DFT results

With r2SCAN+rVV10, we obtain for the reaction C3H9Si* + H2 → C3H10Si + H* at a full inhibitor layer of (dimethylamino)trimethylsilane (bound by SiMe3(NMe2) + H* → SiC3H9* + C2H7N; 3.9 per nm²) on amorphous Ta2O5 surface with an OH density of 4.7 nm⁻² (lateral cell area: 1.27 nm²) (remark: one patch of a glass that a learned potential made; the slab has a lower form) a Bader charge of the reacting O atom at the transition state of -1.39 e and a Bader charge of the reacting Si atom at the transition state of 2.97 e. Calculations on V(In) in InGaZnO4 (No. 10) (Ga and Zn ordered in rows, charge 0, spin 1/2, on the In site with 6 O at a mean 2.19 Å, about C1 symmetry, nucleus: O with 1 Ga at 1.87 Å and 2 Zn at 1.95 to 1.97 Å, 3.55 Å from the atom with the most spin) with DD-PBE0 on HSE06 geometries (remark: the state is in doubt) yield an isotropic ¹⁷O hyperfine coupling a of -3.40 MHz, an axial ¹⁷O hyperfine coupling b (A∥ = a + 2b) of -2.32 MHz, a quadrupole coupling eQVzz/h of ¹⁷O of 2.90 MHz and a net spin on the atom (in its Voronoi cell) of 0.012 electrons. With r2SCAN, we obtain for the (111) ESF in Cu (No. 225) (remark: rough) an expansion normal to the fault of 0.01 Å. Calculations on the reaction In* + NH3(g) → In(NH3)* at a top In atom (originally bonded to 3 O and 3 F) on fluorinated bixbyite In2O3(111), with 3.4 F per nm² (1.78 nm² cell) with ωB97M-V//r2SCAN+rVV10 (remark: not checked against measurements; a state may be metastable) yield a reaction energy of the ligand's uptake of -0.85 eV. With LDA on r2SCAN+rVV10 geometries, we obtain for an unsupported 8-cation-layer (101) slab cleaved from ferroelectric o-Hf0.5Zr0.5O2 (Pca21) (polar axis: c, ordering: alternate Hf and Zr planes, adsorbates per 37 Å²: 1 OH⁻ on positive face, 1 H⁺ on negative face) (remark: not checked against measurements; sensitive to the arrangement of H) a vacuum level at the polarization's positive face minus that at its negative face of 0.07 eV. With rev-vdW-DF2//r2SCAN+rVV10, we obtain for the etch step (*O)2SiF2 + HF(g) → (*O)SiF3 + *OH (HF breaking the Si-O back bond; once the site has reacted with 1 HF) on amorphous SiO2 surface with an OH density of 4.1 nm⁻² (1.45 nm² cell, Si site starting with 1.57 and 1.58 Å bonds to F and 1.59 and 1.61 Å bonds to O) (remark: not checked against measurements; one patch of a glass that a learned potential made; one site of one small amorphous model; the surface is metastable, as it has a lower form) an adsorption energy before reaction (negative if bound) of -0.61 eV and a reaction energy (from the separated reactants to the product) of -0.62 eV. With BEEF-vdW on rev-vdW-DF2 geometries, we obtain for an ordered monolayer of the phosphonic acid C10H6F17O3P (R-PO(OH)2 → RPO3H* + ½ H2, R = 1H,1H,2H,2H-perfluorodecyl) on bare TiN(100) (3.2 molecules per nm², 2 per cell) (remark: this kind of calculation missed its lab check; such changes were mostly too negative) a change in work function on coating of 1.73 eV. Calculations on the isolated neutral Ru–Bi diatomic system (lowest-lying state found, classical elastic scattering, repulsive part of the interaction, vs. relative kinetic energy) with scalar-relativistic LDA (remark: not checked against measurements) yield a momentum-transfer cross section (at 100 eV) of 5.69 Å², a momentum-transfer cross section (at 300 eV) of 3.74 Å², a momentum-transfer cross section (at 1000 eV) of 2.14 Å² and a momentum-transfer cross section (at 3000 eV) of 1.20 Å². With PBEsol, we obtain for antipolar orthorhombic (Pbca) ZrO2 with Ti on 6.25% of the cation sites (clamped to the polar phase's (001) plane at +1% biaxial strain, in its own lowest orientation, one quasi-random Zr30Ti2O64 cell) (remark: not checked against measurements) a theoretical band gap (counting any defect levels) of 3.01 eV. Calculations on fluorinated monoclinic ZrO2(-111) (restructured, F-bearing) after a surface uptake of 4.5 HF nm⁻² (lateral cell area of 1.33 nm²) with r2SCAN+rVV10 (remark: a rebuilt layer, which a real surface needn't reach; from a provisional projection) yield a mean H-O ICOHP (added H bonded to 1 O) of -9.43 eV and a mean H-O bond order ICOBI (added H bonded to 1 O) of 0.76. Calculations on the reaction Ta(NMe2)5 → C10H29N5Ta* + H* (by C-H scission; Ta(NMe2)5 = pentakis(dimethylamido)tantalum) at a full inhibitor layer of acetic acid (bound by AcOH → C2H3O2* + ½ H2; 7.6 per nm²), less one molecule per cell, on Ru (0001), bare (surface cell area 1.57 nm², p = 10 Pa) with transition-state theory on optB88-vdW//r2SCAN+rVV10 (remark: not checked against measurements; a product has no bond to the surface, and might desorb; assumes that the H is carried off; with estimated vibrations) yield a log10 of the net rate per site in s⁻¹, ignoring competing reactions (150 °C) of -19.7, a log10 of the net rate per site in s⁻¹, ignoring competing reactions (250 °C) of -17.2 and a log10 of the net rate per site in s⁻¹, ignoring competing reactions (350 °C) of -15.4. Calculations on the reaction [C6H6N]* + Mo(C6H6)2 → [C6H6N]Mo(C6H6)* + C6H6 at a full inhibitor layer of aniline (bound by aniline + OH* → C6H6N* + H2O; 4.5 per nm²), less one molecule per cell, on amorphous Al2O3 surface with an OH density of 7.2 nm⁻² (lateral cell area: 1.11 nm²) with HSE06-D3(BJ)//r2SCAN+rVV10 (remark: not checked against measurements; a structure isn't fully relaxed; one patch of a glass that a learned potential made; the slab has a lower form) yield a reaction energy (from the separated reactants to the separated products) of 1.12 eV. With DD-r2SCAN, we obtain for N on O's site next to a vacancy of O in cubic Y2O3 (Ia-3) (in its lowest form at each charge) (remark: its two charges lie on unlike sites or axes; not checked against measurements) a transition level above valence band (+1/0) of 4.15 eV, a pressure coefficient of the transition level's height above the valence band (+1/0) of -3 meV/GPa and a pressure coefficient of the transition level's depth below the conduction band (+1/0) of 32 meV/GPa. Calculations on the polar Pca2₁ phase of HfO2 with 6.25 cat.% Y and 6.25 cat.% Ta ((001) film, ε_xx = ε_yy = +2%, single SQS cell (Hf28Y2Ta2O64)) with r2SCAN (remark: not checked against measurements) yield a lattice constant a of 5.360 Å, a lattice constant b of 5.143 Å and a lattice constant c of 5.019 Å. Calculations on a free-standing (100) slab of monoclinic (P21/c) HfO2 with 6 cation layers (clean surface, 1×2 supercell) with r2SCAN+rVV10 (remark: not checked against measurements) yield an effective coordination number in cation layer 1 (counted from the surface, mean of both faces) of 5.3, an effective coordination number in cation layer 2 (counted from the surface, mean of both faces) of 6.7 and an effective coordination number in cation layer 3 (counted from the surface, mean of both faces) of 6.8. With rev-vdW-DF2//r2SCAN+rVV10, we obtain for the reaction La* + N2H4(g) → La(N2H4)* at a top La atom (originally bonded to 9 F) on LaF3(0001) (1.33 nm² cell) (remark: not checked against measurements) a reaction energy of the ligand's uptake of -0.98 eV.